When the gas-phase reaction TeH(nPr) → TeH + nPr is calculated with ωB97M(2)//PBE0-D3(BJ) (remark: spin-orbit coupling is treated only roughly), the bond dissociation enthalpy at 298 K is 221.3 kJ/mol.
When the ionization equilibrium [VO(O2)(H2O)4]⁺ ⇌ H⁺ + [VO(O2)(OH)(H2O)3] in aqueous media (ligand, in any protonation state: peroxide) is calculated with ωB97M-V/SMD//B3LYP-D4 with no outer waters and a literature proton hydration energy (remark: this method missed its lab check; the method's mean absolute error on like measurements is 4.1 log units), the pKa at 25 °C is 0.6 and the standard Gibbs energy of reaction at 25 °C is 3.4 kJ/mol.
When the gas-phase silylation WF6 + SiHCl3 → W(SiCl3)F5 + HF is calculated with r2SCAN-D4//ωB97X-D3(BJ) (remark: not checked against measurements), the reaction enthalpy at 298 K is 182.2 kJ/mol.
When an In atom (neighbours O at 2.17, 2.21, 2.24, 2.25 and 2.26 Å; H at 1.85 Å; nearest metal Ga at 3.20 Å; 1.85 Å from the defect) at an O vacancy holding one H (charge -1; as H on metal; the missing O was bonded to 4 In; nearest metals Ga at 1.7 Å, In at 1.7 Å, In at 1.8 Å, In at 3.2 Å and Zn at 3.6 Å) in amorphous phase of In-Ga-Zn-O with 4:1:1 cation stoichiometry is calculated with LAK on r2SCAN geometries (remark: such values missed their lab check, which had only other elements; a learned potential made the glass; it may ionize in a larger cell; metals trap two of the electrons, and in HSE06 such forms are almost never as stable as charge +1), the quadrupole coupling C_Q of ¹¹⁵In is 166 MHz and the field-gradient asymmetry η is 0.75.
We ran TASK on r2SCAN geometries on Al-doped Si (Fd-3m, 7.7×10²⁰ cm⁻³, 1.56 at.% substitutional Al) (periodic array of neutral dopants, at the undoped r2SCAN lattice, no spin-orbit coupling) (remark: not checked against measurements) and found that its shift of the valence band edge on doping (aligned at the host's cores) is 0.131 eV, its spectral weight kept by the valence band edge is 94 %, its share of the valence band edge on Al is 3.0 %, its shift of the conduction band edge on doping (aligned at the host's cores) is 0.059 eV, its spectral weight kept by the conduction band edge is 99 % and its share of the conduction band edge on Al is 0.9 %.
We ran r2SCAN+rVV10 on the etch step (*Si)2(*SiH)SiH + HCl(g) → (*Si)2SiHCl + *SiH2 (HCl breaking the Si-Si dimer bond) on dimer-reconstructed Si(100)-(2×1) surface with each dimer atom capped by one H (1.18 nm² cell) and found that its Si-Cl distance at the transition state (a bond that the reaction forms) is 3.15 Å, its Si-H distance at the transition state (a bond that the reaction forms) is 1.71 Å, its Cl-H distance at the transition state (a bond that the reaction breaks) is 1.93 Å, its Si-Si distance at the transition state (a bond that the reaction breaks) is 2.90 Å and its lower bound on the transition state's imaginary frequency is 599 cm-1.
We ran rev-vdW-DF2 on H2S adsorbed at the bare (100) facet of TiN (coverage 0.86 per nm², intact) (remark: the program warned about an electronic state) and found that its shortest bond from adsorbate S to surface Ti is 2.70 Å.
We ran DFT (LDA) on a 5-layer stack of MoS2 in AbA BcB AbA BaB AbA stacking (sites lettered from the bottom, anions in capitals) (remark: not checked against measurements) and found that its lattice constant (fixed at the lone layer's) is 3.120 Å, its electrostatic potential step (vacuum above minus below) is -0.9 mV and its out-of-plane 2D polarization (positive upward) is -0.008 pC/m.
We ran HSE06 on r2SCAN geometries on an extra La atom in amorphous sp²-bonded BN (Fermi level at mid-gap) (remark: not checked against measurements; the glass is a bond-switching model) and found that its most stable charge state is 1 e.
We ran r2SCAN+rVV10//rev-vdW-DF2 on the reaction MoO2Cl2* → MoO2Cl* + Cl* on Mo(110) precovered with 3.6 C2H5 per nm² (1.12 nm² cell) (remark: the same calculation in rev-vdW-DF2 missed its lab check on clean surfaces' barriers; no saddle, and the path may rise further) and found that its energy of the proposed path's top relative to the gas-phase reactant is -4.89 eV.
When a Cl atom (bonded to Si, and to Al of the surface) of intact adsorbed SiH2Cl2 on amorphous Al2O3 with 7.2 F atoms/nm² (coverage 0.90 per nm²) is calculated with HSE06 ΔSCF on r2SCAN+rVV10 geometries (remark: its lab check passed, but had no case like this; one small patch, and a learned potential made the glass; the surface is metastable, as it has a lower form), the core-level Cl 2p3/2 binding energy (from the vacuum level of the adsorbate-free surface, calibrated to one measured line) is 206.86 eV.
We ran r2SCAN+rVV10 on atomic F adsorbed on graphite(0001) (coverage 0.77 per nm²) and found that its shortest bond from adsorbate F to surface C is 1.52 Å.